Computed values

At the LDA level, BaGa₂Si₂(110) (No. 63) (11.9-Å-thick slab) shows a calculated band gap E_g of 0.0 eV.
According to HSE06, Ag substituting for Cd (site 2 of 2) in AcCd2BiO6 (R3) (1 in 6) (remark: doubtful: it includes the strain energy of another functional's geometry) has a substitution energy E_sub of 3.1 eV.